DFT results

Calculations on an O atom (neighbours Ga at 1.93 Å (which has 4 O), Ga at 1.96 Å (4 O), Zn at 2.14 Å (4 O), In at 2.41 Å (5 O); 3.15 Å from the defect) at an O vacancy holding two H (charge 0; as two H on metals; the missing O was bonded to 2 In and 2 Zn; nearest metals Zn at 2.1 Å, In at 2.2 Å, Zn at 2.6 Å, In at 3.2 Å and Ga at 3.4 Å) in a-InGaZnO4 at a low density of 5.24 g/cm³ with HSE06 ΔSCF on r2SCAN geometries (remark: not checked against measurements; a learned potential made the glass; includes a lasting rearrangement of the glass) yield an O 1s core-level binding energy shift relative to the O average in the defect-free film of 0.85 eV.
Calculations on the product complex of the gas-phase oxygen transfer Rh(acac) + N2O → RhO(acac) + N2 (triplet; acac: acetylacetonate) with r2SCAN-D4//ωB97X-D3(BJ) (remark: not checked against measurements; a ground state's spin is unsure) yield an enthalpy relative to the separated reactants at 298 K of -326.4 kJ/mol.
With r2SCAN-D4//ωB97X-D3(BJ), we obtain for the gas-phase dissociative ionization e⁻ + Ru(MeCp)(NH2) → Ru(NH2)⁺ + MeCp + 2 e⁻ (remark: not checked against measurements) a 0 K thermochemical limit for the reaction of 11.65 eV.
With r2SCAN + Kubo-Greenwood on PBEsol geometries, we obtain for randomly distributed substitutional H on N sites in cubic ZrN (Fm-3m) (concentration 6% on the nitrogen sublattice, 2.9 per 100 sites overall, frozen ions, orientationally averaged) (remark: not checked against measurements) a residual (zero-temperature) resistivity of 31.4 micro-ohm cm and a concentration-normalised residual resistivity of the defects of 11 μΩ cm per % of sites.
Calculations on the gas-phase IrF6 + Al(CH3)2Cl ligand-exchange product complex before dissociation into IrClF5 and Al(CH3)2F (quartet electronic state) with ωB97M-V//ωB97X-D3(BJ) (remark: not checked against measurements; strong spin-orbit coupling is left out) yield an enthalpy relative to the separated reactants at 298 K of -299.9 kJ/mol.
Calculations on the transition state of the gas-phase oxidative addition RhCl(CO) + H2 → RhH2Cl(CO) (triplet path) with ωB97X-D3(BJ) yield an imaginary frequency ν‡ (absolute value) of 577 cm^-1, a net charge of the first reactant fragment from Hirshfeld population analysis of 0.10 e and a net spin population on the first reactant fragment of 1.66.
With r2SCAN on r2SCAN+rVV10 geometries, we obtain for an N atom (in C4H12N2Si; bonded to 2 C and Si) of reacted SiH2(NMe2)2 (split into C4H13N2Si (on Ru) and H (on Ru)) on pristine Ru(0001) (θ = 0.99 nm⁻²) (remark: other products may be lower) a net Bader charge of the nitrogen atom in the ground state of -1.52 e, a Bader charge on N in the core-hole state, including the charge of the hole of -1.32 e and a Bader electrons gained by the adsorbate upon core-hole creation (overestimates the charge transfer) of 0.68.
Calculations on the gas-phase dissociative electron attachment e⁻ + Ru(allyl)(cod) → Ru(cod) + allyl⁻ (cod: 1,5-cyclooctadiene) with PBE0-D3(BJ)//ωB97X-D3(BJ) (remark: not checked against measurements) yield a 0 K thermochemical limit for the reaction of 2.33 eV.
With r2SCAN+rVV10, we obtain for the reaction RuCp2 → C10H9Ru* + H* (by C-H scission; RuCp2 = bis(cyclopentadienyl)ruthenium) at a full inhibitor layer of acetylacetone (enol) (bound by Hacac → C5H7O2* + ½ H2; 2.7 per nm²) on bare Cu(111) surface (in-plane cell area 1.48 nm²) (remark: the inhibitors move aside, over an unknown barrier) a transition-state C–H distance (reacting atoms) of 1.64 Å, a transition-state H–Cu distance (reacting atoms) of 1.90 Å and a transition-state C–Cu distance (reacting atoms) of 2.01 Å.
With DFT (PBEsol), we obtain for Mg and Ti co-doped wurtzite AlN (8.33% and 8.33% of cation sites, respectively) ((0001)-oriented film at +2% biaxial strain, single Al40Mg4Ti4N48 special quasirandom structure, monodomain) (remark: not checked against measurements) an e33 of 2.51 C/m2, an e31 of -0.54 C/m2, an e15 of -0.16 C/m2 and an e31,f of -1.80 C/m2.
With optB88-vdW//rev-vdW-DF2, we obtain for the decomposition of surface-bound Ta(CH3)3Cl2 to surface-bound Ta(CH3)2Cl2 and CH3 on silicon-terminated TaSi2(10-12) (remark: this method puts whole depositions too far uphill; the surface itself rearranges) a reaction energy at infinite separation of the adsorbed species of -0.85 eV.
With HSE06 hybrid DFT, we obtain for an O vacancy with added F near the interface of SiO2 on the polar faces of GaN (0.7 Å into amorphous SiO2 from interface 1 (Ga face, (0001), of GaN)) (remark: one site in one model) a total spin magnetization in charge state 0 of 1 μ_B, a nearest-neighbor distance of the F atom, to Si, charge state 0 of 1.678 Å, a Q(F) from IAO analysis, charge state 0 of -0.47 e and a largest Hirshfeld-projected spin on any one atom, an Ga atom, charge state 0 of 0.53 μ_B.
Calculations on the reaction SiH2(g) → SiH2* (addition to dangling bonds; the Si atom bridges the two sites) at neighbouring atoms of two dimers in one row (bare Ge and bare Ge) on clean (001) surface of germanium with 2×1 periodicity (in-plane supercell area 2.56 nm²) with r2SCAN+rVV10 (remark: this method missed its lab check on barriers; no saddle was found) yield a forward barrier from the beginning of the reaction path of 0.00 eV.
With transition-state theory on HSE06-D3(BJ)//r2SCAN+rVV10, we obtain for the reaction Be (adatom) + In (top layer) → Be (top layer) + In (adatom) (an adatom's exchange into the top layer) on InAs(110) surface without adsorbates (in-plane supercell area 1.57 nm²) (remark: not checked against measurements) a lg(k/s⁻¹) at 400 °C of 10.0, a lg(k/s⁻¹) at 550 °C of 10.5 and a lg(k/s⁻¹) at 700 °C of 10.9.
With r2SCAN meta-GGA, we obtain for a Zn atom (bonded to 4 O; 3.16 Å from the defect) at interstitial H (charge +1; as a hydroxyl; nearest metals Zn at 2.3 Å, Zn at 2.6 Å, Zn at 2.7 Å, In at 2.8 Å and In at 2.8 Å) in a-In–Ga–Zn–O with cation ratio In:Ga:Zn = 4:2:3 (remark: not checked against measurements; a learned potential made the glass; without the cell's charged background, about 0.2 eV higher per unit of positive charge; with the core hole its sign may differ) a Zn 1s binding energy shift without final-state effects, relative to the Zn average in the defect-free film of -0.16 eV and a ΔEB(Zn 1s, initial state) with respect to the same site in the defect-free cell of 0.06 eV.
Calculations on gaseous AlCl(NH3) (name: amminechloroaluminium) with B2GP-PLYP-D3(BJ)//ωB97X-D3(BJ) (remark: not checked against measurements; the ion is at best metastable) yield a VDE of the anionic complex of weakly interacting fragments of 0.36 eV.
With PBE0-D3(BJ) on r2SCAN+rVV10 geometries, we obtain for one Cl2 molecule in amorphous SiO2 of low density (at one cell's bottleneck, in a ring of 10 Si and 10 O atoms, centred 2.78 Å from the nearest atom of the undisturbed glass, closest contact Cl to O 2.86 Å) (remark: not checked against measurements; the glass is a bond-switching model) a permeation activation energy EP (maximum along the most favorable pathway through the glass, measured from the free gas) of -0.09 eV and a diffusion activation energy ED (maximum along the most favourable pathway through the glass, measured from the most stable site) of 0.41 eV.
Calculations on SeBr(g) + e⁻ → Se(g) + Br⁻(g) with r2SCAN-D4//ωB97X-D3(BJ) (remark: not checked against measurements) yield a 0 K thermochemical limit for the reaction of -0.83 eV.
With r2SCAN meta-GGA, we obtain for C on As's site next to interstitial H in CuAu-I ordered InGaAs2 (P-4m2) (In and Ga in alternate (001) planes (the real alloy is mostly random), charge 0, atom: As with 2 Ga at 2.41 to 2.51 Å and 2 In at 2.65 to 2.66 Å, 3.4 Å from the defect) a net Bader charge on As in the ground state of -0.69 e and a shift in the QTAIM atomic charge of As from its value in the defect-free crystal of 0.00 e.
Calculations on a-In-Ga-Zn-O (In:Ga:Zn = 2:1:1) containing an O_i defect (at a site where it rests at charge 0 as a peroxide ion, with O bonded to In at 2.25 Å, In at 2.34 Å, and O bonded to In at 2.23 Å, In at 2.29 Å, In at 2.30 Å, Fermi level at the conduction band minimum, against ½O2) with r2SCAN meta-GGA (remark: a learned potential made the glass; not checked against measurements, and a related check on crystals missed; one site in one model) yield an E_form, charge state 0 of 0.56 eV and an E_form, charge state -2 of -0.55 eV.
Calculations on K adatom on free-standing graphene with a divacancy having 4 edge C atoms substituted by N with HSE06+rVV10 on r2SCAN+rVV10 geometries (remark: the same calculation in r2SCAN+rVV10 missed its lab check) yield an Eb at the lowest-energy site, relative to the free atom (positive = bound) of 3.33 eV, a ΔETS for atom permeation, referenced to the gas-phase atom of 1.05 eV, an energy of the lowest-energy site referenced to the adatom on the pristine sheet of -1.99 eV and an ETS for penetration vs. adatom on the pristine sheet of 2.39 eV.
Calculations on PH2(SiH3)⁺ → PH2⁺ + SiH3 (gas phase) with ωB97M-V//ωB97X-D3(BJ) (remark: not checked against measurements) yield a ΔE_diss(0 K) of 3.74 eV.
Calculations on gaseous [InH3]2 (name: indium trihydride dimer) with PBE0-D3(BJ)//ωB97X-D3(BJ) (remark: not checked against measurements) yield a vertical ionization potential of 10.20 eV, an adiabatic ionization energy (cation is a weakly bound complex of fragments) of 7.78 eV, an adiabatic electron affinity (AEA) for forming the rearranged anion of 0.96 eV and a vertical detachment energy of the isomerized anion of 3.09 eV.
With PBE0-D3(BJ)//ωB97X-D3(BJ), we obtain for the exchange reaction TiF4(g) + SiH2Cl2(g) → TiHF3(g) + SiHCl2F(g) (remark: not checked against measurements) an enthalpy of reaction at 298 K of 58.3 kJ/mol.